crystal & space group & case & theory & remark & highest Γ-point phonon frequency [cm-1] \\
\hline
Al3GaN4 & Pm-3m & +2.25% biaxial strain in the (001) plane & DFT-PBEsol & without LO-TO splitting & 701 \\
Be$_2$PI & #156 & - & PET-OMat-S+D3(BJ) (machine-learned potential) & without LO-TO splitting & 688 \\
NiPO4 & P3121 & - & MACE-MPA-0 (machine-learned potential) & without LO-TO splitting & 879 \\
Ag$_2$Bi & #191 & - & MACE-MPA-0 (machine-learned potential) & without LO-TO splitting & 132 \\
InAuP$_2$ & #115 & - & DFT-PBE & without LO-TO splitting & 332 \\
Cd3BeSe3Te & P3m1 & - & DFT-r2SCAN & without LO-TO splitting & 498 \\
ordered Sn$_{0.25}$Si$_{0.75}$O$_2$ & #156 & - & MACE-MPA-0 (machine-learned potential) & without LO-TO splitting & 1193 \\
Pb$_3$Hf$_2$O$_7$ & #139 & - & MACE-MPA-0 (machine-learned potential) & without LO-TO splitting & 688 \\
Ti$_2$ZrMoC$_4$ & #10 & - & PET-MAD-S 1.6 (machine-learned potential) & without LO-TO splitting & 727 \\
B1 yttrium monoarsenide & - & - & DFT-r2SCAN & without LO-TO splitting & 177 \\
PbPdCo$_2$O$_4$ & #10 & - & PET-MAD-S 1.6 (machine-learned potential) & without LO-TO splitting & 624 \\
W3ReS6Se2 & #156 & - & GFN1-xTB (tight binding) & doubtful: it relaxed to a cell whose proportions differ from the given one's by over 8%; without LO-TO splitting & 439 \\